{"formula": "gaseous BiF4", "case": "name: bismuth tetrafluoride", "xc": "ωB97X-D3(BJ)", "zero-point energy [eV]": 0.157, "lowest harmonic wavenumber [cm-1]": 30, "highest harmonic wavenumber [cm-1]": 554}